ordered Mg₀.₁₂₅Zn₀.₈₇₅Se [#216], electron carriers | HSE06 with spin–orbit coupling | thermoelectric power (TEP) at 900 K with doping of 1e+18 per cubic centimetre -391 μV/K | thermoelectric power (TEP) at 900 K with doping of 1e+19 per cubic centimetre -203 μV/K | thermoelectric power (TEP) at 900 K with doping of 1e+20 per cubic centimetre -69 μV/K
Ag2Bi2O2SeS [P4mm], holes | HSE06 with spin–orbit coupling | thermoelectric power (TEP) at 600 K with doping of 1e+18 per cubic centimetre 664 μV/K | thermoelectric power (TEP) at 600 K with doping of 1e+19 per cubic centimetre 468 μV/K | thermoelectric power (TEP) at 600 K with doping of 1e+20 per cubic centimetre 280 μV/K | thermoelectric power (TEP) at 600 K with doping of 1e+21 per cubic centimetre 132 μV/K
C₄H₈Cl₂CoO₂ [#15] | r2SCAN+rVV10 | root-mean-square displacement of Co along one axis at 298 K 0.118 Å | root-mean-square displacement of H along one axis at 298 K 0.197 Å | root-mean-square displacement of C along one axis at 298 K 0.136 Å | root-mean-square displacement of O along one axis at 298 K 0.135 Å | root-mean-square displacement of Cl along one axis at 298 K 0.134 Å
zinc cyanamide [#122], electron carriers | HSE06 with spin–orbit coupling | (PF/τ)_max (300 K) 3.7 ×10¹⁰ W/(m K² s) | (PF/τ)_max (600 K) 10 ×10¹⁰ W/(m K² s) | (PF/τ)_max (900 K) 19 ×10¹⁰ W/(m K² s)